Formula, Space group, Theory, Remark, Result, measured
Ti6Ga2Al, "P6_3/mmc, hexagonal", DFT-r2SCAN, -, calculated band gap 0.00 eV, -
NbRu3C, "Pm-3m, cubic", r2SCAN+rVV10, -, magnetic moment 0.00 Bohr magnetons per atom, -
Sr2ScIrO6, P21/c, DFT-r2SCAN, -, density ρ 6.64 g/cm^3; decomposition energy (negative if stable) -55 meV/atom; cohesive energy per atom 5.81 eV/atom; N(E_F) 0.29 per eV per atom, -
VOCl, Pmmn, DFT-PBE, -, density ρ 3.02 g/cm^3; decomposition energy (negative if stable) 29 meV/atom; cohesive energy per atom 5.12 eV/atom; N(E_F) 0.81 per eV per atom, "density 3.44 g/cm³ (FeOCl type, 298 K, pycnometer)"
Cs2LiMnO4, "Cmc2_1, orthorhombic", r2SCAN+U, the magnetic order is undecided, maximum on-site magnetic moment 1.54 μB; magnetisation μ_0M 0.00 T; energy of the lowest non-ferromagnetic order relative to the ferromagnetic state 0.0 meV per magnetic atom, -
LiYPdSn, F-43m, DFT-HSE06, -, formation energy -0.94 eV/atom, -
LiNiCrF6, R3, DFT-r2SCAN, -, magnetic moment 0.00 Bohr magnetons per atom, -
PdBi, P63/mmc, DFT-r2SCAN, -, density ρ 11.57 g/cm^3; decomposition energy (negative if stable) -47 meV/atom; cohesive energy per atom 3.49 eV/atom; N(E_F) 0.42 per eV per atom, "density 11.88 g/cm³ (sobolevskite, X-ray density)"
Ti2Rh6B, "Fm-3m, cubic", DFT-PBEsol, -, density ρ 10.15 g/cm^3; N(E_F) 0.56 per eV per atom, -
BaGdCuTe3, "Cmcm, orthorhombic", r2SCAN+rVV10, -, density ρ 6.57 g/cm^3; decomposition energy (negative if stable) -39 meV/atom; cohesive energy per atom 4.49 eV/atom, -
NaPdF4, P21/c, a study of an altermagnet's splitting in HSE06 (with r2SCAN's k-mesh correction), -, average altermagnetic splitting ⟨ΔE⟩ from HSE06 0.017 eV, -
Cu3NbSe4, "I-42m, tetragonal", vdW-DF-cx, -, volume 20.9 Å^3/atom, -